{"formula": "Mg3CdTe4", "sg": "P-43m", "case": "C on Cd's site, an ordered alloy", "xc": "r2SCAN+rVV10 with HSE06 band edges", "remark": "such peaks were too low in GaN", "free-to-bound emission peak (radiative electron capture, initial q = +1) [eV]": 1.48}
{"formula": "ordered PbZr₀.₅Ti₀.₅O₃", "sg": "R3m", "case": "Co substitutional on Zr", "xc": "r2SCAN with HSE06 band edges", "remark": "such peaks were too low in GaN; this method missed its lab check on levels", "free-to-bound emission peak (radiative electron capture, initial q = 0) [eV]": 2.32}
{"formula": "zinc-blende BP", "sg": "F-43m", "case": "Au on B's site", "xc": "r2SCAN with HSE06 band edges", "remark": "such peaks were too low in GaN", "free-to-bound emission peak (radiative electron capture, initial q = +1) [eV]": 1.14}
{"formula": "ordered In₀.₂₅Al₀.₇₅P", "sg": "P4̄3m", "case": "Bi substitutional on In, an ordered alloy", "xc": "r2SCAN with HSE06 band edges", "remark": "such peaks were too low in GaN", "emission maximum assuming radiative hole capture by a center of charge 0 [eV]": 1.08}
{"formula": "ordered Mg₀.₅Zn₀.₅Se", "sg": "P4̄m2", "case": "B interstitial, an ordered alloy", "xc": "r2SCAN+rVV10 with HSE06 band edges", "remark": "a lower state may be missing; such peaks were too low in GaN", "emission maximum assuming radiative hole capture by a center of charge 0 [eV]": 1.10}
{"formula": "B-niobia", "sg": "C2/c", "case": "B substitutional on O, on the 8f site with 2 Nb neighbours at a mean 1.94 Å", "xc": "r2SCAN with HSE06 band edges", "remark": "a lower state may be missing; an unsure finite-size correction; such peaks were too low in GaN", "emission maximum assuming radiative hole capture by a center of charge +4 [eV]": 2.68}
{"formula": "lead zirconium oxide (PbZrO₃)", "sg": "Pbam", "case": "Co substitutional on Zr", "xc": "r2SCAN with HSE06 band edges", "remark": "such peaks were too low in GaN; this method missed its lab check on levels", "free-to-bound emission peak (radiative electron capture, initial q = -1) [eV]": 1.18}
{"formula": "ordered In₀.₂₅Al₀.₇₅As", "sg": "P4̄3m", "case": "P substitutional on Al, an ordered alloy", "xc": "r2SCAN with HSE06 band edges", "remark": "such peaks were too low in GaN", "emission maximum assuming radiative hole capture by a center of charge 0 [eV]": 0.97}